DFT results

- RbLiPtF6 (P312): SevenNet-0 (machine-learned potential) E_form -2.11 eV per atom
- In3GaAl3P7 (R3m): HSE E_form -0.49 eV per atom
- Ga13P2 (R-3m): PET-MAD-S 1.6 (machine-learned potential) E_form 0.01 eV per atom
- CsKCa2P2 (P4mm): PET-OMat-S (machine-learned potential) E_form -0.79 eV per atom